DFT results

At the r2SCANh level, cubic pyrochlore Cd2Re2O7 shows a spin moment at the Re site of 0.97 μ_B.